Computed values

| formula | symmetry | case | method | remark | calculated energy band gap [eV] |
|---|---|---|---|---|---|
| Ti2ZnAl | P4/mmm | - | PBEsol+DMFT | - | 0.00 |
| CuGa₃Ge | P3₁21 | - | HSE | - | 0.00 |
| PtPS(001) surface | P2₁3 | t_film = 8.7 Å | MS-B86bl | - | 0.00 |
| CaMg₂PBi(112̄0) surface | P3m1 | t_film = 6.7 Å | HSE | - | 1.21 |
| Zr₂N(101̄0) surface | P3̄m1 | t_film = 11.3 Å | WC | - | 0.00 |
| Hf₂ZrS₃Se₃ | P31m | nanosheet, 1-layer | mTASK | - | 1.70 |
| AlCoNiAg | Pmmm | - | PBEsol+DMFT | - | 0.00 |
| Ca₂MgSbBi(100) surface | Cmc2₁ | t_film = 9.4 Å | N12-SX | - | 0.76 |
| CsNa2Bi | P-3m1 | - | sX-LDA | doubtful: the gap is so narrow that the bands may be crossed or inverted | 0.04 |
| ordered Hf₃.₅Zr₀.₅C₂SO | Pm | - | r²SCAN | - | 0.00 |
| Cr₂Ru₄BeSn | P4/mmm | - | HSE | - | 0.00 |
| MgLaSc2Pd4 | R-3m | (11-20) surface, 9.1 Å film | r²SCAN+D3(BJ)-ATM | - | 0.00 |